Simulation summary

Task: estimate the DFT (r2SCAN) result for the (111) surface of SiO2 (space group Fd-3m).
Answer: E_vac − E_VBM 7.8 eV
As measured, SiO2 (amorphous) has an ionisation energy of 9.4 eV.